DFT results

Within SOGGA, SnPtS4 (P2/m) is found to have a hole conductivity effective mass (directional harmonic mean) of 0.878 m_e. Within rVV10, SiSn (P3m1, #156) is found to have a hole conductivity effective mass (directional harmonic mean) of 0.085 m_e. C14H14Cl2HgN2O (P-1) was studied in PBEsol+D3(BJ) (remark: doubtful), where its hole conductivity effective mass (directional harmonic mean) equals 3.274 m_e. Within DFT-PBEsol, zircon-type hafnium silicate (under uniaxial strain of +1% in the [001] direction) (remark: doubtful: two programs disagree under PBEsol) is found to have a hole conductivity effective mass (directional harmonic mean) of 2.275 m_e.